With linear response in r2SCAN, we obtain for ScOsB₂ in Pnma, No. 62 an electron-phonon mass enhancement parameter λ of 0.54.